DFT results

Q: What does r²SCAN give for orthorhombic HfKON (space group Pca2₁)?
A: The 3p-projected electron count per K site in the occupied bands is 6.0, the occupied K 3p band center relative to the valence band maximum is -12.26 eV, the 5d-projected electron count per Hf site in the occupied bands is 2.0, the occupied Hf 5d band center relative to the valence band maximum is -2.09 eV, the 2p-projected electron count per O site in the occupied bands is 5.0 and the occupied O 2p band center relative to the valence band maximum is -1.39 eV.

Q: What does r2SCAN+rVV10 give for KAcTiS4 (space group P21/m)?
A: The 3p-projected electron count per K site in the occupied bands is 6.0, the occupied K 3p band center relative to the valence band maximum is -12.66 eV, the 6d-projected electron count per Ac site in the occupied bands is 1.8, the 5f-projected electron count per Ac site in the occupied bands is 0.5, the occupied Ac 5f band center relative to the valence band maximum is -2.84 eV and the 3d-projected electron count per Ti site in the occupied bands is 2.7.

Q: What does r²SCAN give for tetragonal SnGa₄Cu₃La₂ (space group P4̄m2)?
A: The 5d-projected electron count per La site in the occupied bands is 2.3, the centre of gravity of the occupied La 5d states with respect to the Fermi energy is -2.35 eV, the 4f-projected electron count per La site in the occupied bands is 0.2, the centre of gravity of the occupied La 4f states with respect to the Fermi energy is -1.73 eV, the 3d-projected electron count per Cu site in the occupied bands is 9.7 and the centre of gravity of the occupied Cu 3d states with respect to the Fermi energy is -3.28 eV.

Task: estimate the r²SCAN result for monoclinic AlGaY₄ (space group C2/c).
Answer: 4d-projected electron count per Y site in the occupied bands 2.0, centre of gravity of the occupied Y 4d states with respect to the Fermi energy -1.25 eV, 4s-projected electron count per Ga site in the occupied bands 1.1, centre of gravity of the occupied Ga 4s states with respect to the Fermi energy -6.21 eV, 4p-projected electron count per Ga site in the occupied bands 2.5 and centre of gravity of the occupied Ga 4p states with respect to the Fermi energy -1.66 eV

Q: What does r²SCAN give for tetragonal Al₅IrHf (space group P4/mmm)?
A: The 5d-projected electron count per Hf site in the occupied bands is 3.5, the centre of gravity of the occupied Hf 5d states with respect to the Fermi energy is -2.94 eV, the 5d-projected electron count per Ir site in the occupied bands is 8.3, the centre of gravity of the occupied Ir 5d states with respect to the Fermi energy is -4.04 eV, the 3p-projected electron count per Al site in the occupied bands is 2.1 and the centre of gravity of the occupied Al 3p states with respect to the Fermi energy is -4.21 eV.

Task: estimate the r²SCAN result for orthorhombic SnLi₂ (space group Cmcm).
Answer: 5s-projected electron count per Sn site in the occupied bands 1.5, centre of gravity of the occupied Sn 5s states with respect to the Fermi energy -7.49 eV, 5p-projected electron count per Sn site in the occupied bands 3.5 and centre of gravity of the occupied Sn 5p states with respect to the Fermi energy -2.42 eV

Task: estimate the r²SCAN result for trigonal TaZrInO₆ (space group P3̄1c).
Answer: 5s-projected electron count per In site in the occupied bands 0.5, occupied In 5s band center relative to the valence band maximum -5.02 eV, 5p-projected electron count per In site in the occupied bands 0.7, occupied In 5p band center relative to the valence band maximum -3.48 eV, 4d-projected electron count per Zr site in the occupied bands 1.7 and occupied Zr 4d band center relative to the valence band maximum -3.00 eV

Task: estimate the r²SCAN result for hexagonal Rh₄SrB (space group P6/mmm).
Answer: 4d-projected electron count per Rh site in the occupied bands 8.3, centre of gravity of the occupied Rh 4d states with respect to the Fermi energy -2.48 eV, 2p-projected electron count per B site in the occupied bands 2.4 and centre of gravity of the occupied B 2p states with respect to the Fermi energy -4.41 eV